Computed values

At the r²SCAN+rVV10 level, the reaction MoOCl4 → MoOCl4* (with its Mo=O added across a bond of the surface's Si, which opens) on a-SiO₂ with a Si-CH₃ coverage of 4.1 nm⁻² (simulation cell cross-section 1.45 nm²) (remark: an unconfirmed saddle; one patch of a glass that a learned potential made; the slab may have a lower form) shows a Bader partial charge on the reacting Si atom in the transition-state structure of 3.34 e and a Bader partial charge on the reacting Mo atom in the transition-state structure of 2.42 e.
At the r²SCAN+rVV10 level, a single Mn atom on free-standing graphene with a V_C monovacancy, 4% biaxial tensile strain (adatom at its adsorption site, supercell with 71 sheet atoms) shows a Φ (atom side) of 4.23 eV.
According to HSE06 on r²SCAN geometries, a Ga atom (bonded to 4 O; to 5 O without the defect; 3.60 Å from the defect) at interstitial H (charge -1; as a hydroxyl; nearest metals Ga at 2.4 Å, Ga at 2.6 Å, Zn at 2.9 Å, In at 2.9 Å and Zn at 3.0 Å) in amorphous InGaZnO₄ (remark: such values missed their lab check; a learned potential made the glass; it may ionize in a larger cell; metals trap two of the electrons, and in HSE06 such forms are almost never as stable as charge +1; includes a lasting rearrangement of the glass) has a nuclear quadrupole coupling constant C_Q of ⁷¹Ga of -12.9 MHz.
At the PBEsol ΔSCF on r²SCAN geometries level, F_O–V_O in magnesia (Fm3̄m, no. 225) (charge +1, atom: O with 6 Mg at 2.08 to 2.14 Å, 3.0 Å from the defect) (remark: such values missed their lab check) shows an O 1s core-level shift (CLS) referenced to the ideal bulk crystal of 0.34 eV.
At the RPBE level, a near-interface N dangling bond with mixed back bonds (two Si, one Al) for Si₃N₄ on polar-oriented Al₀.₂₅Ga₀.₇₅N (1.2 Å into the amorphous Si3N4 from interface 1, the metal face, (0001), of Al0.25Ga0.75N against Si3N4, total charge 0, reaction: N-H + H′2 → N-H′ + HH′) (remark: one path at one site in one model; an end point may not be fully relaxed; more than one step, with one saddle converged; not checked against measurements) shows a ΔE‡ (forward) of 1.25 eV.
According to B2GP-PLYP-D3(BJ)//ωB97X-D3(BJ), the gas-phase dissociation TiCl3(OMe) → TiCl3 + OCH3 (remark: not checked against measurements) has a bond cleavage energy at 0 K of 4.29 eV.
At the r²SCAN+rVV10 level, the band of the antisymmetric N-H stretch of NH2 bonded to Hf and Si (mixed with the N-H stretch of weakly hydrogen-bonded NH bonded to two Si; one mode per cell) at the reacting site after the step N-H* + Hf(NEtMe)4 → N-Hf(NEtMe)3* + HNEtMe on β-Si3N4(0001) with 6.0 NH2 and 6.0 NH per nm² (1.5 nm² cell) (remark: such values missed their lab check in r2SCAN+rVV10; the product may have lower forms) shows a harmonic vibrational frequency of 3526 cm-1 and a harmonic freq. (deuterated, H → D) of 2592 cm-1.
At the r²SCAN with semicore states level, an O atom (bonded to 1 In and 3 Zn at 1.96 to 2.41 Å) in a-InGaZnO (In:Ga:Zn = 1:1:4) (sample 3, generated by quenching, no defect introduced) (remark: such values missed their lab check; a learned potential made the glass) shows a C_Q(¹⁷O) of -2.70 MHz.
At the r²SCAN+rVV10 level, an F atom (bonded to 3 Ru of the surface) of the adsorbed product of the step WF6 → WF5* + F* on bare Ru(0001) (coverage 0.99 per nm²) (remark: the product may have lower forms) shows a shortest F–Ru bond length to the surface of 2.22 angstrom, a distance from F to the farthest surface Ru atom bonded to it of 2.27 angstrom and a height h above the top non-H atom of the adsorbate-free slab of 1.6 angstrom.
At the rev-vdW-DF2 level, the reaction NbCp(CO)4(g) + 2 SiH3CH3(g) → NbSi2(s) + 5/3 CH3CCH(g) + 4 CO(g) + 7/6 H2(g) + 2 CH4(g) (remark: this method missed its lab check, putting depositions too far uphill) shows a reaction energy (electronic) of 3.62 eV, a Gibbs free energy change at 200 °C for gaseous reactants and products each at 1 bar of -0.37 eV, a Gibbs free energy change at 300 °C for gaseous reactants and products each at 1 bar of -1.17 eV and a Gibbs free energy change at 400 °C for gaseous reactants and products each at 1 bar of -1.95 eV.
According to ωB97X-D3(BJ), gaseous Mn(OAc)⁺ (sextet, cation of: (acetato)manganese) has a r(Mn-O) (center to ligand) of 1.984 angstrom and a θ(O–Mn–O) of 67 °.
According to r²SCAN+rVV10, the reaction Si-O + H2O → Si-OH + H-O of one molecule with one Si-O bond in a-La₂Si₂O₇ (single site picked for low TS energy, d(Si–O) = 1.61 Å, attacked Si coordination 4 O, leaving O coordination 1 Si + 2 La, angles to the bond at that O = 115°, 144°) (remark: this method missed its lab check on reaction energies; a learned potential made the glass; other bonds change too; the search is unsure in glasses with a metal; the attacked bond doesn't fully break) has a product-state energy with the free molecule plus empty glass as the zero of energy (negative = more stable) of -0.16 eV.
According to optB88-vdW//rev-vdW-DF2, the elementary step CHC(O)O* + O* → CC(O)O* + OH* on Mo(321) (remark: not checked against measurements) has an energy of reaction with all species adsorbed separately of 0.24 eV.
According to r2SCAN, Ba on Hf's site in monoclinic HfO2 (P21/c) (net spin 1 μB at charge +1 and 0 μB at charge 0) (remark: the host also self-traps holes; from an extrapolated curve; such barriers missed their lab check, and real ones can be far lower) has a classical hole capture barrier at charge 0 from the configuration coordinate diagram of 0.13 eV and an Eb (Marcus), hole capture, q = 0 of 0.17 eV.
At the HSE06 level, interstitial H near the interface of Si₀.₅Ge₀.₅ strained to Si(001) (0.0 Å into the Si from interface 1, bonded to 1 Ge + 1 Si at charge +1, bonded to 1 Si at charge -1) (remark: one site in one model; a metastable level; this method missed its lab check; includes rebonding) shows a vertical CTL from q = +1 to q = 0 with respect to the Si₀.₅Ge₀.₅ VBM of 0.53 eV, an ionic relaxation energy in charge state 0 after a vertical transition from charge state +1 of 0.08 eV, a vertical CTL from q = 0 to q = +1 with respect to the Si₀.₅Ge₀.₅ VBM of 0.40 eV, an ionic relaxation energy in charge state +1 after a vertical transition from charge state 0 of 0.06 eV and a mass-weighted distortion ΔQ (+1/0) of 8.6 amu^½ Å.
According to r²SCAN+rVV10, the reaction MoO2Cl2 → MoO2Cl* + Cl* on hydroxylated (0001) face of hexagonal wurtzite ZnO with OH in bridging positions at 5.6 groups per nm² (simulation cell cross-section 1.08 nm²) (remark: this method missed its lab check on barriers; a higher saddle may lie on the way; a lower path may exist; includes a rearrangement of the surface; other bonds change too; the polar slab has an unscreened field) has an activation energy from the adsorbed state of 0.20 eV.